## cubic CdSe (F-43m, #216), -1.5% biaxial strain in the (111) plane
PBEsol results
calculated E_gap: 0.5 eV
expt.: unstrained CdSe (zincblende, F-43m): band gap = 1.7 eV (300 K)

## Al2BP3 (P3m1, #156), +1% uniaxial strain along [0001]
HSE06 results
calculated E_gap: 1.8 eV

## ordered Sc0.5Al0.5N (I4_1/amd, #141), -0.75% biaxial strain in the (001) plane
PBE0 results
calculated E_gap: 2.8 eV

## AlSnTe3 (P-31m, #162), +1% biaxial strain in the (0001) plane
LDA results
calculated E_gap: 0.3 eV